* defective TiO2 (structure type α-PbO2) with 1 O missing and 2 Ti substituted by Y in 12 f.u., most favorable arrangement found, no external stress: LDA (remark: the same calculation in r2SCAN+rVV10 missed its lab check; the rutile cell can't hold a distortion that may lower it; the α-PbO2-type cell is partly reconstructed; these methods wrongly put other TiO2 phases below rutile; the α-PbO2-type cell's phonons weren't tested) ΔE vs. rutile -86.1 meV per formula unit
* amorphous InGaZnO4 of low density (5.24 g/cm³), 9 O atoms (those within 4 Å of the defect) at interstitial H (charge -1; as H on metal; nearest metals In at 1.7 Å, Ga at 3.1 Å, Ga at 3.5 Å, Zn at 3.7 Å and Ga at 3.7 Å): r²SCAN (remark: not checked against measurements; a learned potential made the glass; usually not the lowest form at this charge; without the cell's charged background, about 0.2 eV higher per unit of positive charge) average initial-state O 1s core-level binding energy shift relative to the same atoms in the defect-free structure -0.14 eV
* gas-phase ion-pair formation e⁻ + PH2(OEt) → PH2⁻ + OEt⁺ (rearranged) + e⁻: B2GP-PLYP-D3(BJ)//ωB97X-D3(BJ) (remark: not checked against measurements) minimum energy thermochemically required for the reaction at 0 K 8.52 eV
* a-SiOC (9 at.% C, H-free, Si42C10O64 supercell), reaction Si-O + H2 → Si-H + H-O of one molecule with one Si-O bond, scission of a representative 1.61 Å bond, with 4 O around the attacked silicon and 2 Si subtending 129° at the leaving oxygen: r2SCAN+rVV10 (remark: this method missed its lab check on reaction energies; the glass is a bond-switching model; the attacked bond doesn't fully break) ΔG_rxn (25 °C, each gas at 1 bar) 2.03 eV, ΔG_rxn (400 °C, each gas at 1 bar) 2.53 eV, ΔG_rxn (900 °C, each gas at 1 bar) 3.20 eV
* amorphous SiO2 surface bearing 4.1 OH groups per nm², reaction O-H* + Hf(OtBu)4 → O-Hf(OtBu)3* + tBuOH (Hf(OtBu)4 = tetrakis(tert-butoxo)hafnium) at a full inhibitor layer of trimethoxy(propyl)silane (bound by Si(nPr)(OMe)3 + H* → SiC5H13O2* + CH4O; 2.8 per nm²), cell footprint 1.45 nm², gas pressure set to 10 Pa: transition-state theory on rev-vdW-DF2//r2SCAN+rVV10 (remark: not checked against measurements; from a constrained structure, not a true saddle; one patch of a glass that a learned potential made; the slab has a lower form; with estimated vibrations) Arrhenius activation energy of the reaction from the adsorbed state at 250 °C 5.05 eV, log10 of the forward rate constant from the adsorbed state (s⁻¹) at 250 °C -39.9, lg of the reactive collision probability at the surface at 250 °C -54.3
* the reaction Si2H6* + Br* → SiH3SiH2* + HBr* on Si-terminated Mo3Si(110): rev-vdW-DF2 (remark: this method missed its lab check; an adsorbate has partly split) E_a relative to separately adsorbed reactants 0.97 eV
* (001) twin grain boundary of β-Ga2O3: r²SCAN (remark: from thin grains and few k-points, so it can be tenths of an eV off; the two grains' band edges are offset, which narrows the gap) computed bandgap 1.39 eV
* gas-phase reaction Hf(NEtMe)4 + HF → HfF(NEtMe)3 + HNEtMe: PBE0-D3(BJ) (remark: not checked against measurements; the reactants first form a complex; a lower saddle may have been missed; the barrier from the reactants' complex may be much higher) ΔH^‡ at 298 K for one step, referenced to isolated reactants -52.0 kJ/mol, single-step activation entropy from isolated reactants at T = 298 K, p = 1 bar -156 J/(mol K)